1. Sc₃Ni₆Ga₂ [Im-3m]: DFT (r2SCAN) DOS(E_F) 0.57 per eV per atom
2. ZnTe [Cmcm]: r²SCAN+rVV10 DOS(E_F) 0.26 per eV per atom